Computed values

Formula; Symmetry; Case; Functional; Remark; Result; experimental value
TiW₂TaSi₄; Pmm2, orthorhombic; Zn-for-Si substitution (next to 6 Si, 2 Ta, 1 Ti and 3 W), dopant: Zn, 6.25%; LDA; -; mean density of states in a window of roughly ±0.4 eV centred on E_F 0.489 states/eV per atom; -
fcc Ir; Fm-3m; neutral Ir interstitial, 27-atom cell; GGA-PBE; -; mean density of states in a window of roughly ±0.4 eV centred on E_F 0.953 states/eV per atom; -
GeSi₄C₄Sn; Cm, monoclinic; In-for-Si substitution (site 1 of 4), 1 out of 12; LAK; doubtful; mean density of states in a window of roughly ±0.4 eV centred on E_F 0.034 states/eV per atom; -
titanium nitride; P6₃/mmc, hexagonal; neutral vacant Ti site, calculated in a cell of 36 atoms; SCAN; -; mean density of states in a window of roughly ±0.4 eV centred on E_F 0.333 states/eV per atom; -
IrPtSi₂; Pmn2₁, orthorhombic; -; LDA; -; mean density of states in a window of roughly ±0.4 eV centred on E_F 0.153 states/eV per atom; -
HfZrTiN₃; P3m1, trigonal; neutral Zr-on-Ti antisite, +1.5% biaxial strain in the (0001) plane, 24-atom supercell; GGA-PBEsol; -; mean density of states in a window of roughly ±0.4 eV centred on E_F 0.333 states/eV per atom; -
Ir₂Si₃; P-3m1, trigonal; Ga-for-Si substitution (6-fold site), 1 out of 18; GGA-PBE; -; mean density of states in a window of roughly ±0.4 eV centred on E_F 0.213 states/eV per atom; -
RuNiAl₆; P-6m2, hexagonal; Mn-for-Ru substitution, 1 out of 4; GGA-PBE; -; mean density of states in a window of roughly ±0.4 eV centred on E_F 0.312 states/eV per atom; -
gallium arsenide; P-3m1, trigonal; -; rev-vdW-DF2; -; mean density of states in a window of roughly ±0.4 eV centred on E_F 0.483 states/eV per atom; -
BaLaCuBO₅; P4bm, tetragonal; -; vdW-DF-cx; -; mean density of states in a window of roughly ±0.4 eV centred on E_F 0.100 states/eV per atom; -
C15 HfV₂; -; Ta-for-vanadium substitution, 1 out of 16; PW91; doubtful; mean density of states in a window of roughly ±0.4 eV centred on E_F 1.776 states/eV per atom; -
HfNb₅N₆; P-6m2, hexagonal; O-for-N substitution (site 3 of 3), dopant: O, 5.56%; GGA-PBEsol; -; mean density of states in a window of roughly ±0.4 eV centred on E_F 0.250 states/eV per atom; -
KRbWCl₆; F-43m, cubic; -; MS2; -; mean density of states in a window of roughly ±0.4 eV centred on E_F 0.827 states/eV per atom; -
Nb₂WCN₂; Amm2, orthorhombic; -; RPBE; -; mean density of states in a window of roughly ±0.4 eV centred on E_F 0.170 states/eV per atom; -
Ba₄TiFeTa₂O₁₂; I4/mmm, tetragonal; -; GGA-PBEsol; -; "mean density of states in a window of roughly ±0.4 eV centred on E_F 0.177 states/eV per atom; spin polarization around the Fermi energy -85.10 %; largest single-site spin moment (m_max) 3.699 μB; energy of mixing ΔE_mix (reference states: Ba₂FeTaO₆ and Ba₂TiTaO₆, both in space group P4/mmm) -25.69 meV atom⁻¹"; -
CoRuSi₄; P4/mmm, tetragonal; -; r²SCAN; -; mean density of states in a window of roughly ±0.4 eV centred on E_F 0.362 states/eV per atom; -
HfZnGa; P-62m, hexagonal; -; LDA; -; mean density of states in a window of roughly ±0.4 eV centred on E_F 0.382 states/eV per atom; -
Ni₃Fe; I4/mmm, tetragonal; -; GGA-PBE; -; "mean density of states in a window of roughly ±0.4 eV centred on E_F 0.989 states/eV per atom; spin polarization around the Fermi energy -57.86 %; largest single-site spin moment (m_max) 2.826 μB"; Ni3Fe (Cu3Au type, Pm-3m): ordered moment = 2.97 μB (for Fe, ordered, neutron diffraction)
Pt₂S₂SeTe; Pm, monoclinic; neutral interstitial Te, calculated in a cell of 24 atoms; r²SCAN; doubtful: the k-mesh, or the interpolation on it, may be too coarse; mean density of states in a window of roughly ±0.4 eV centred on E_F 0.285 states/eV per atom; -
NbW₃S₂Se₆; P3m1, trigonal; neutral vacant Se site (site 5 of 6), calculated in a cell of 36 atoms; GFN1-xTB (tight binding); -; mean density of states in a window of roughly ±0.4 eV centred on E_F 0.389 states/eV per atom; -
Sr₃CaSi₈; C222, orthorhombic; -; PBE+D3(BJ); doubtful; mean density of states in a window of roughly ±0.4 eV centred on E_F 0.291 states/eV per atom; -
Co₃NiB₂; Cmmm, orthorhombic; Pt-for-Co substitution (site 3 of 3), dopant: Pt, 16.7%; r²SCAN; -; "mean density of states in a window of roughly ±0.4 eV centred on E_F 0.672 states/eV per atom; spin polarization around the Fermi energy -52.82 %; M_tot per cell 7.182 μB; largest single-site spin moment (m_max) 1.516 μB"; -
Ga₂NAs; Pmn2₁, orthorhombic; -; PBE+D3(BJ); -; mean density of states in a window of roughly ±0.4 eV centred on E_F 0.087 states/eV per atom; -
Si₃CGe₂; P3m1, trigonal; neutral Cu in an interstitial position, calculated in a cell of 24 atoms; GFN1-xTB (tight binding); -; mean density of states in a window of roughly ±0.4 eV centred on E_F 0.175 states/eV per atom; -
δ-tungsten mononitride; -; neutral vacant W site, calculated in a cell of 36 atoms; SCAN; -; mean density of states in a window of roughly ±0.4 eV centred on E_F 0.412 states/eV per atom; -
MgSi; P-1, triclinic; -; BLYP; -; mean density of states in a window of roughly ±0.4 eV centred on E_F 0.286 states/eV per atom; -
SrCaVTaO6; Pmmm; -; GGA-PBEsol; -; "mean density of states in a window of roughly ±0.4 eV centred on E_F 0.247 states/eV per atom; spin polarization around the Fermi energy 59.57 %; largest single-site spin moment (m_max) 1.302 μB"; -
ZrTiNO; R3m, rhombohedral; -; rSCAN; -; mean density of states in a window of roughly ±0.4 eV centred on E_F 0.403 states/eV per atom; -
V₃Al; Pm-3n, cubic; -; optB86b-vdW; -; "mean density of states in a window of roughly ±0.4 eV centred on E_F 1.497 states/eV per atom; spin polarization around the Fermi energy -4.61 %; largest single-site spin moment (m_max) 0.182 μB"; -
silver(I,III) oxide; P4₂/mmc, tetragonal; N-for-O substitution, dopant: N, 25%; GGA-PBEsol; -; mean density of states in a window of roughly ±0.4 eV centred on E_F 0.414 states/eV per atom; -
Mo₄Cr₄CN₇; P3m1, trigonal; -; r²SCAN; doubtful; mean density of states in a window of roughly ±0.4 eV centred on E_F 0.544 states/eV per atom; -
B20 PtAl; -; neutral vacant Al site, calculated in a cell of 32 atoms; WC; doubtful; mean density of states in a window of roughly ±0.4 eV centred on E_F 0.333 states/eV per atom; -